Simulation summary

We ran DFT (r2SCAN) on Ba4PdCu3 [Pmm2] and found that its electronic density of states at the Fermi level N(EF) is 0.75 per eV per atom.
We ran DFT (r2SCAN) on rhombohedral Pt2Sc2Zn15 [R-3m] and found that its bare Drude plasma energy is 4.28 eV, its lowest of the three principal unscreened plasma energies is 3.91 eV, its ħω of the lowest plasmon is 13.17 eV, its plasmonic figure of merit −ε′/ε″ at 633 nm is 0.42, its αs (opaque sample) is 33 % and its visible transmittance T_vis at a film thickness of 10 nm is 28 %.
We ran hybrid DFT (HSE06) on triclinic LiMnO12P4 [P1] and found that its calculated band gap is 3.39 eV.
When the 237Np Mössbauer parameters of trigonal F6Ga2Np [P-3m1] is calculated with r2SCAN+rVV10, the neptunium isomer shift referenced to NpAl2 is -2 mm/s.
When monoclinic AtAu4Cs7 [Cm] is calculated with DFT (r2SCAN), the Au 5d partial density of states at the Fermi level per eV per Au atom is 0.007 and the At 6p partial density of states at the Fermi level per eV per At atom is 0.079.
We ran r2SCAN+rVV10 on triclinic Cl6ILi2Na [P1] and found that its energy spacing of the two uppermost valence bands is 0.16 eV.
When Ta4RuC2 [Cmcm] is calculated with DFT (r2SCAN), the bare plasma frequency ωpl is 3.92 eV, the RMS Fermi velocity is 4.36 ×10⁵ m/s, the ρλ is 14.9 ×10⁻¹⁶ Ω m², the lowest plasma frequency ωp is 3.29 eV, the ωp,max is 4.37 eV and the resistivity–mean free path product along the best axis is 12.5 ×10⁻¹⁶ Ω m².
When monoclinic IrO9P3 [Cc] is calculated with DFT (r2SCAN), the r2SCAN Eg w/o SOC is 2.79 eV.
When tetragonal FeMg2Pd9 [P4/mmm] is calculated with DFT (r2SCAN), the Fe 3d partial density of states at the Fermi level per eV per Fe atom is 0.59 and the Pd 4d partial density of states at the Fermi level per eV per Pd atom is 0.85.
When KGa3Cl8 [C2/m] is calculated with r2SCAN+rVV10 shifted to the HSE06 gap, the n∞ is 1.72, the high-frequency dielectric constant is 2.96, the refractive index at 589 nm is 1.75, the Δn (long-wavelength limit) is 0.043, the birefringence Δn at 589 nm is 0.046 and the Abbe number Vd is 32.
We ran DFT (r2SCAN) on MnFe2AlC [C2/m] and found that its bulk modulus B is 147 GPa.
We ran r2SCAN shifted to the HSE06 gap on triclinic FeKRhSe3 [P-1] and found that its refractive index at 589 nm at 47° to the c axis is 3.06, its refractive index at 589 nm for light polarized at 20° to b is 2.82 and its refractive index n at 21° from [100] (λ = 589 nm) is 3.55.
We ran hybrid DFT (HSE06) on B-O5Ta2 and found that its calculated band gap is 4.73 eV. Experimentally, O5Ta2 (phase not stated) has a band gap of 3.9 eV.
We ran r2SCAN+U on Ba3YMo2O9 [C2/m] and found that its conduction-band density-of-states effective mass is 5.2 m_e, its conduction band effective density of states Nc at room temperature is 3e+20 cm^-3, its energy difference from the first conduction band to the next with the same spin is 0.00 eV, its effective hole mass is 10 m_e, its m*_DOS,h is 7.7 m_e and its effective density of states at the valence band edge at room temperature is 5.3e+20 cm^-3.
We ran DFT (r2SCAN) on tetragonal Ir2MoTa [P4/mmm] and found that its colour parameter L* is 79, its colour parameter a* is -1, its b* (CIELAB color) is 0.00 and its CIELAB chroma is 1.
When tetragonal Pd2Si2Tb [I4/mmm] is calculated with DFT (r2SCAN), the electronic density of states at the Fermi level N(EF) is 0.42 per eV per atom.
We ran DFT (r2SCAN) on orthorhombic Au5Mg2Zn [Pbam] and found that its DOS(EF) (with SOC) is 0.26 per eV per atom.
When tetragonal Ba3Hf2O5S2 [I4/mmm] is calculated with DFT (r2SCAN), the m* of holes parallel to the (001) plane is 0.71 m_e and the c-axis hole effective mass is 31 m_e.
We ran DFT (r2SCAN) on monoclinic GaIn5S6 [P21/m] and found that its per-atom electron population of the occupied S(3p) states is 4.6 and its centroid of the occupied S 3p PDOS (E_VBM = 0) is -2.94 eV.
We ran DFT (r2SCAN) on rhombohedral Al7Pd2Sc3 [R-3m] and found that its Sc 3d partial density of states at the Fermi level per eV per Sc atom is 0.99, its Pd 4d partial density of states at the Fermi level per eV per Pd atom is 0.14 and its Al 3p partial density of states at the Fermi level per eV per Al atom is 0.25.
When rhombohedral Fe2NiY [R-3m] is calculated with DFT (r2SCAN), the shear modulus μ is 46.1 GPa, the Young modulus is 122 GPa, the Poisson ratio (ν) is 0.32, the ρ is 7.00 g/cc, the B is 110 GPa and the universal anisotropy is 0.43.
We ran DFT (r2SCAN) on LaYRh4Sn2 [P-6m2] and found that its bare plasma frequency ωpl is 3.87 eV, its RMS Fermi velocity is 4.81 ×10⁵ m/s, its ρλ is 16.6 ×10⁻¹⁶ Ω m², its lowest plasma frequency ωp is 3.08 eV, its ωp,max is 4.20 eV and its resistivity–mean free path product along the best axis is 14.3 ×10⁻¹⁶ Ω m².
When monoclinic CoLa4O8 [C2/c] is calculated with r2SCAN+U, the spin splitting between the valence band edges is 0.03 eV and the opposite-spin conduction band edge above the CBM is 0.18 eV.
When CaMgZn [P4/nmm] is calculated with DFT (r2SCAN), the avg. Bader vol. (Ca) is 17.1 Å³, the avg. Bader vol. (Mg) is 10.5 Å³ and the avg. Bader vol. (Zn) is 46.8 Å³.